DFT results

At the r²SCAN+U level, Tl2Cd3PuF12 (R-3m) shows a Pu–F nearest-neighbor distance of 2.16 Å, a Cd–F nearest-neighbor distance of 2.19 Å and a Tl–F nearest-neighbor distance of 2.74 Å.